Computed values

We ran r2SCAN on Y6MnSn2S14 in P3 and found that its mean Bader charge (Y) is 2.06 e, its mean Bader charge (Mn) is 1.22 e, its mean Bader charge (Sn) is 1.62 e and its mean Bader charge (S) is -1.20 e.
When Sr3Pd20Si6 in Fm-3m is calculated with r2SCAN, the colour CIELAB (L*) is 76, the colour CIELAB (a*) is 6, the colour CIELAB (b*) is 6 and the colour CIELAB (C*) is 8.
We ran r²SCAN+SOC on K2CuP3S9 in P21/c and found that its valence spin splitting is 0.00 meV, its valence spin splitting coefficient α is 0.00 eV Å, its conduction spin splitting is 0.00 meV and its conduction spin splitting coefficient α is 0.00 eV Å.
We ran r2SCAN on La2MgSnC in P4/mmm and found that its mean Bader basin volume (La) is 23.8 Å³, its mean Bader basin volume (Mg) is 8.4 Å³, its mean Bader basin volume (Sn) is 46.7 Å³ and its mean Bader basin volume (C) is 23.0 Å³.
When CaIr₂P₂ in P3₂21, trigonal is calculated with r2SCAN, the electron mass (in the ab plane) is 1.2 m_e and the electron mass (along c) is 0.82 m_e.
We ran r2SCAN on CePt₄P₂ in Pnma, orthorhombic and found that its states at the Fermi level is 0.48 per eV per atom.
We ran r²SCAN+rVV10 on TaSe₂S in Cmcm, orthorhombic (remark: metallic, and in good metals electrons carry most of the heat) and found that its bulk over shear modulus is 1.82, its longitudinal sound speed is 3.30 km/s, its transverse sound speed is 1.86 km/s, its mean sound speed is 2.07 km/s, its Debye temperature is 224 K and its minimum lattice thermal conductivity is 0.52 W/(m K).
When MgCo₅(P₂O₇)₄ in P-1, triclinic is calculated with r²SCAN+U, the electrons per atom (filled shells, Co 3d) is 6.9, the band centre from the valence band top (filled shells, Co 3d) is -4.77 eV, the electrons per atom (filled shells, P 3p) is 1.1, the band centre from the valence band top (filled shells, P 3p) is -6.21 eV, the electrons per atom (filled shells, O 2p) is 5.1 and the band centre from the valence band top (filled shells, O 2p) is -3.83 eV.
We ran r²SCAN shifted to the HSE06 gap on AgCuF3 in C2/m and found that its refractive index at 589 nm (at 30° from a) is 1.70, its refractive index at 589 nm (at 16° from c) is 1.87 and its refractive index at 589 nm (along b) is 1.93.
We ran r2SCAN on FeIr₄Zn₂Ge in P4/mmm, tetragonal and found that its interband ε2 (0.5 eV) is 15, its interband ε2 (0.75 eV) is 15, its interband ε2 (1 eV) is 24, its interband ε2 (1.25 eV) is 24, its interband ε2 (1.5 eV) is 26 and its interband ε2 (2 eV) is 22.
When AcSnSbO6 in P-31c is calculated with r²SCAN shifted to the HSE06 gap, the refractive index at 589 nm (across c) is 1.88 and the refractive index at 589 nm (along c) is 1.86.
We ran r2SCAN on recoil-free γ-ray resonance absorption by ruthenium-99 in Sc₄RuAl in F-43m, cubic and found that its isomer shift against Ru metal (Ru) is 0.29 mm/s, its quadrupole coupling (Ru) is 0.45 mm/s, its field gradient Vzz (Ru) is 5.81 ×10²¹ V/m² and its field gradient's asymmetry (Ru) is 0.00.
We ran r2SCAN on CaAu2InGa in P4/nmm and found that its mean Bader charge (Ca) is 1.46 e, its mean Bader charge (Au) is -1.08 e, its mean Bader charge (In) is 0.35 e and its mean Bader charge (Ga) is 0.36 e.
We ran r²SCAN+rVV10 on La₈GeSb₃Te₄ in R-3m, rhombohedral and found that its formation energy is -1.68 eV/atom.
When Chinese purple (BaCuSi₂O₆) in I4₁/acd, tetragonal is calculated with r²SCAN+U, the magnetic moment is 0.00 μB/atom.
When C₁₈H₉BBrF₂N₃ in P-1, triclinic is calculated with r²SCAN+rVV10, the formation energy is -0.21 eV/atom.
When Fe₂RuI₈ in C2/m, monoclinic is calculated with r²SCAN+U+rVV10, the magnetic moment is 0.00 μB/atom.
When CsNpPuCl₆ in C2/c, monoclinic is calculated with r²SCAN+rVV10, the magnetic moment is 0.00 μB/atom.
We ran r2SCAN on Y2MgIn3 in Fmmm and found that its field gradient Vzz (Mg) is 1.65 ×10²¹ V/m², its field gradient's asymmetry (Mg) is 0.05, its quadrupole coupling size (Mg) is 7.95 MHz and its highest NQR line (Mg) is 2.38 MHz.
When V₃Mn₅ in Cmmm, orthorhombic is calculated with r2SCAN, the mean Bader charge (V) is 0.52 e and the mean Bader charge (Mn) is -0.31 e.
We ran r2SCAN on Zr₄PdZn in I422, tetragonal and found that its interband ε2 (0.5 eV) is 130, its interband ε2 (0.75 eV) is 76, its interband ε2 (1 eV) is 52, its interband ε2 (1.25 eV) is 40, its interband ε2 (1.5 eV) is 30 and its interband ε2 (2 eV) is 18.
When CaIr₂Ge₂ in I4/mmm, tetragonal is calculated with r2SCAN, the resistivity times mean free path along worst axis is 22.9 ×10⁻¹⁶ Ω m².
We ran r2SCAN on LaRhGa₂Al₄ in P4/mmm, tetragonal and found that its mean Bader charge (La) is 1.41 e, its mean Bader charge (Rh) is -4.06 e, its mean Bader charge (Ga) is -1.74 e and its mean Bader charge (Al) is 1.53 e.
When Rb₂MnSnO₄ in I-4, tetragonal is calculated with r²SCAN+U, the field gradient Vzz (Mn) is 4.40 ×10²¹ V/m², the field gradient's asymmetry (Mn) is 0.00, the quadrupole coupling size (Mn) is 35.1 MHz, the highest NQR line (Mn) is 10.5 MHz, the field gradient Vzz (Sn) is 4.83 ×10²¹ V/m² and the field gradient's asymmetry (Sn) is 0.01.